Simulation summary

compound  space group  system  method  remark  C_Q(⁶⁷Zn) [MHz]  spin density integrated over the atom's Voronoi cell [electrons]
silicon (Si)  -  substitutional Zn paired with an O interstitial, charge -1, spin 1/2, about Cs symmetry, nucleus: Zn with 4 Si at 2.34 to 2.48 Å, part of the defect, 2.48 Å from the atom with the most spin  PBEsol on HSE06 geometries  -  40.1  0.113
InGaZnO4  P2/m  Si on Ga's site next to a vacancy of Ga, Ga and Zn ordered in rows, charge -1, spin 1/2, about C1 symmetry, nucleus: Zn with 4 O at 1.91 to 2.01 Å, 2.27 Å from the atom with the most spin  r2SCAN on HSE06 geometries  this charge is never the stable one  -16.1  0.039
wurtzite ZnO  P63mc  N on O's site, charge +2, spin 1/2, about Cs symmetry, nucleus: Zn with 4 O at 1.92 to 2.00 Å, 2.68 Å from the atom with the most spin  PBEsol on HSE06 geometries  this charge is never the stable one  25.7  0.005